At the LAK on r²SCAN geometries level, an In atom (neighbours O at 2.01, 2.13, 2.15 and 2.20 Å; H at 1.88 Å; nearest metal Ga at 3.07 Å; 1.88 Å from the defect) at an O vacancy holding one H (charge -1; as H on metal; the missing O was bonded to 2 In and 1 Zn; nearest metals In at 1.9 Å, In at 2.0 Å, In at 2.6 Å, Ga at 3.2 Å and Ga at 3.3 Å) in a-InGaZnO4 model prepared by cooling at 270 K/ps (remark: such values missed their lab check, which had only other elements; a learned potential made the glass; metals trap two of the electrons, and in HSE06 such forms are almost never as stable as charge +1; includes a lasting rearrangement of the glass) shows a ¹¹⁵In C_Q of -220 MHz and a η (EFG) of 0.62.